First-principles data

Within PET-OMat-S (machine-learned potential), MgPb2Se5Sn2 (space group #160) is found to have a Hill-averaged shear modulus GH of 22.61 GPa, an isotropic Young's modulus in the Voigt–Reuss–Hill (VRH) scheme of 58.57 GPa, a stiffness matrix element C11 of 70.88 GPa, a stiffness matrix element C12 of 29.83 GPa, a stiffness matrix element C13 of 38.70 GPa and a stiffness matrix element C33 of 73.93 GPa.

Within HISS, Al2Si2SO5 (space group Cm) is found to have a Hill-averaged shear modulus GH of 88.76 GPa, an isotropic Young's modulus in the Voigt–Reuss–Hill (VRH) scheme of 222.8 GPa, a maximum phonon frequency at Γ (simulation cell) of 933.0 cm^-1, a ΔE_mix vs. P-31m AlSiO3 and P-31m AlSiS3 of 80.18 meV atom⁻¹, a Hill-averaged Poisson ratio of 0.255 and a polycrystalline longitudinal sound velocity of 9.213 km/s.

Within PET-OMat-S (machine-learned potential), Co6NbTa (space group #225) is found to have a Hill-averaged shear modulus GH of 113.8 GPa, an isotropic Young's modulus in the Voigt–Reuss–Hill (VRH) scheme of 289.4 GPa, a stiffness matrix element C11 of 306.2 GPa, a stiffness matrix element C12 of 164.0 GPa, a stiffness matrix element C44 of 155.8 GPa and a Hill-averaged Poisson ratio of 0.272.

Cd2S3Te2Zn3 (space group #8) was studied in Stillinger-Weber (force field), where its Hill-averaged shear modulus GH equals 31.35 GPa, its isotropic Young's modulus in the Voigt–Reuss–Hill (VRH) scheme equals 82.64 GPa, its Hill-averaged Poisson ratio equals 0.318, its polycrystalline longitudinal sound velocity equals 4.781 km/s, its polycrystalline transverse sound velocity equals 2.471 km/s and its θD from the mean sound velocity equals 281.8 K.

BaPdSr3 (space group #221) was studied in PET-OMAD-S (machine-learned potential), where its Hill-averaged shear modulus GH equals 12.09 GPa, its isotropic Young's modulus in the Voigt–Reuss–Hill (VRH) scheme equals 30.15 GPa, its stiffness matrix element C11 equals 41.18 GPa, its stiffness matrix element C12 equals 9.17 GPa, its stiffness matrix element C44 equals 10.01 GPa and its Hill-averaged Poisson ratio equals 0.247.

Within LDA, AgIn3P2Se2 (space group #115) is found to have a Hill-averaged shear modulus GH of 19.85 GPa, an isotropic Young's modulus in the Voigt–Reuss–Hill (VRH) scheme of 53.94 GPa, a stiffness matrix element C11 of 97.83 GPa, a stiffness matrix element C12 of 36.99 GPa, a stiffness matrix element C13 of 54.68 GPa and a stiffness matrix element C33 of 84.40 GPa.

Within vdW-DF, AuLiTlY (space group #216) is found to have a Hill-averaged shear modulus GH of 26.85 GPa, an isotropic Young's modulus in the Voigt–Reuss–Hill (VRH) scheme of 70.73 GPa, a stiffness matrix element C11 of 81.77 GPa, a stiffness matrix element C12 of 55.82 GPa, a stiffness matrix element C44 of 43.50 GPa and a Hill-averaged Poisson ratio of 0.317.

Within SevenNet-0 (machine-learned potential), CdO6P3Tl (space group #146) is found to have a Hill-averaged shear modulus GH of 8.54 GPa, an isotropic Young's modulus in the Voigt–Reuss–Hill (VRH) scheme of 23.07 GPa, a stiffness matrix element C11 of 35.60 GPa, a stiffness matrix element C12 of 20.01 GPa, a stiffness matrix element C13 of 16.36 GPa and a stiffness matrix element C33 of 59.06 GPa.

Bi3Cs3SSe5 (space group #8) was studied in PBEsol, where its Hill-averaged shear modulus GH equals 18.05 GPa, its isotropic Young's modulus in the Voigt–Reuss–Hill (VRH) scheme equals 46.21 GPa, its maximum phonon frequency at Γ (simulation cell) equals 196.7 cm^-1, its ΔE_mix vs. R3m CsBiSe2 and R3m CsBiS2 equals 1.546 meV atom⁻¹, its Hill-averaged Poisson ratio equals 0.280 and its polycrystalline longitudinal sound velocity equals 3.091 km/s.

Ga4InAl2N7 (space group R3m) was studied in PET-MAD-S 1.6 (machine-learned potential), where its Hill-averaged shear modulus GH equals 144.5 GPa, its isotropic Young's modulus in the Voigt–Reuss–Hill (VRH) scheme equals 362.2 GPa, its stiffness matrix element C11 equals 490.7 GPa, its stiffness matrix element C12 equals 152.8 GPa, its stiffness matrix element C13 equals 90.13 GPa and its stiffness matrix element C33 equals 552.7 GPa.

Within PET-OMAD-S+D3(BJ) (machine-learned potential), As2Be2KLi (space group #164) (remark: doubtful: it relaxed to a cell whose proportions differ from the given one's by over 8%) is found to have a Hill-averaged shear modulus GH of 40.04 GPa, an isotropic Young's modulus in the Voigt–Reuss–Hill (VRH) scheme of 96.26 GPa, a stiffness matrix element C11 of 139.0 GPa, a stiffness matrix element C12 of 25.26 GPa, a stiffness matrix element C13 of 22.34 GPa and a stiffness matrix element C33 of 81.88 GPa.

Within PET-OMat-S+D3(BJ) (machine-learned potential), Br6HgInK (space group #149) is found to have a Hill-averaged shear modulus GH of 4.27 GPa, an isotropic Young's modulus in the Voigt–Reuss–Hill (VRH) scheme of 11.80 GPa, a stiffness matrix element C11 of 32.36 GPa, a stiffness matrix element C12 of 20.00 GPa, a stiffness matrix element C13 of 11.35 GPa and a stiffness matrix element C33 of 15.94 GPa.